DFT results

A Mo(Al) center in aluminum nitride (AlN) (charge +2, spin 1/2, about Cs symmetry, nucleus: Al with 4 N at 1.87 to 1.96 Å, 3.2 Å from the atom with the most spin, mean of 2 alike) was studied in r2SCAN on HSE06 geometries (remark: the isotropic part lacks core polarization), where its ²⁷Al Fermi contact coupling A_iso equals 16.8 MHz and its ²⁷Al anisotropic hyperfine constant b (A∥ = a + 2b) equals 2.04 MHz.